First-principles data

Crystal & Space group & Theory & Remark & E_form [eV atom⁻¹] \\
\hline
BaLiSi & P63/mmc & AM05 & - & -0.14 \\
Sr2SeI2 & P-3m1 & LDA & - & -2.07 \\
Sc4In2AlN7 & R3m & r2SCAN+D3(BJ)-ATM & - & -1.43 \\
MoZnB4 & Immm & HSE06 & - & -0.02 \\
Ag2Cd2In2TeSe5 & P1 & r2SCAN & - & -0.56 \\
HfTi2In & P4/mmm & PBEsol & - & -0.16 \\
LaPtI & P-3m1 & r2SCAN+D3(BJ) & - & -1.57 \\
BaRhSi3 & I4mm & mBEEF & - & -0.47 \\
TiZrW2Si2 & I4mm & LDA & - & -0.53 \\
MgCd4Hg3S8 & P3m1 & r2SCAN+D3(BJ) & - & -0.74 \\
Ru4Zn3NiP4 & P-43m & LDA & doubtful: it includes the strain energy of another functional's geometry & -0.21 \\
Pb4Br4I3Cl & Cm & PET-OMAD-S (machine-learned potential) & doubtful: it includes the strain energy of another functional's geometry & -0.93 \\